DFT results

Within r2SCAN+rVV10, the Au_Pd defect (12-fold site) in YPd5Si [P4/mmm] (1 out of 20) is found to have a substitution energy of 0.4 eV.
The Al_Ge defect (site 1 of 3) in Sr2Ir3CuGe4 [C222] (1 out of 12) was studied in r²SCAN, where its substitution energy equals -0.5 eV.
The Ti_Mo defect (next to 12 Fe and 4 Mo) in ScMo3Fe8 [P3m1] (1 out of 9) was studied in PET-OMat-S (machine-learned potential), where its substitution energy equals -0.7 eV.
The Cd_As defect in KAs4O6Br [P6/mmm] (1 out of 12) was studied in r²SCAN, where its substitution energy equals 2.1 eV.
Within r2SCAN+rVV10, the Co_Fe defect in YFeIrSi2 [I-4m2] (1 out of 5) is found to have a substitution energy of -0.6 eV.
Within MS1, the Si_B defect (site 1 of 2) in InAl3B2As6 [P1] (1 out of 4) (remark: doubtful: it includes the strain energy of another functional's geometry) is found to have a substitution energy of -0.6 eV.
The Bi_As defect (next to 4 Ga) in Ga4BAs5 [I-4] (1 out of 15) was studied in rVV10 (remark: doubtful: it includes the strain energy of another functional's geometry), where its substitution energy equals 1.3 eV.
Within GGA-PBEsol, the Si_As defect in ScPd5As [P4/mmm] (1 out of 4) is found to have a substitution energy of -1.0 eV.
Within HSE, Pd substituting for Au (14-fold site) in Mg4Au3Cu [R-3m] (1 in 12) is found to have a substitution energy of -0.6 eV.
Within HSE, vanadium replacing Ge in alpha-PbO2-type GeO2 (1 out of 8) (remark: doubtful: it includes the strain energy of another functional's geometry) is found to have a substitution energy of -2.6 eV.
Nb substituting for W in WMn2Si [Fm-3m] (1 in 8) was studied in PET-OMAD-S (machine-learned potential), where its substitution energy equals -0.5 eV.
Within r²SCAN, S substituting for C in UB2C [R-3m] (1 in 6) (remark: doubtful: it includes the strain energy of another functional's geometry) is found to have a substitution energy of 1.5 eV.